## WC (#187), tantalum atoms randomly occupying tungsten lattice sites, 6% of W sites, equivalent to 2.9 per 100 total lattice sites
PBEsol results
typical distance from Ta to the nearest Ta: 5.18 Å
typical distance from Ta to the nearest W: 2.83 Å
typical distance from Ta to the nearest C: 2.21 Å
typical distance from W to the nearest W: 2.83 Å
typical distance from W to the nearest C: 2.17 Å
typical distance from C to the nearest C: 2.81 Å